W at the coincidence interface of Rh(111) with Ti-terminated TiN(111), one solute atom per 1.00 nm², matched at 16:13 surface cells, rotated by 13.9°, TiN strained by -0.4% and -0.4% | RPBE (remark: the same calculation in r2SCAN missed its lab check; an idealized interface, with no sites tried inside the TiN; the conductor would break within itself first) | ΔW_sep per solute atom (Rice-Wang), solute on the TiN fracture surface, negative for embrittlement 3.56 eV
interstitial O at the Σ9 (221)[1-10] symmetric tilt grain boundary in fluorite CoSi2, one solute atom per 1.27 nm² | DFT (PBEsol) (remark: not checked against measurements) | change in ideal work of separation per segregant atom, Rice-Wang thermodynamic model, segregant at its most favourable site on either fracture surface (negative if embrittling) -1.38 eV
Sb substitution for Si at the (011) TB in MnP-type NiSi, one solute atom per 0.66 nm² | DFT (PBEsol) (remark: not checked against measurements) | change in ideal work of separation per segregant atom, Rice-Wang thermodynamic model, segregant at its most favourable site on either fracture surface (negative if embrittling) -2.05 eV
ruthenium at the coincidence-lattice interface of iridium (111) with the titanium-terminated (111) face of TiN, one solute atom per 1.02 nm², matched at 16:13 surface cells, rotated by 13.9°, TiN strained by 0.8% and 0.8% | RPBE (remark: the same calculation in r2SCAN missed its lab check; an idealized interface, with no sites tried inside the TiN; the conductor would break within itself first) | ΔW_sep per solute atom (Rice-Wang), solute on the TiN fracture surface, negative for embrittlement 0.20 eV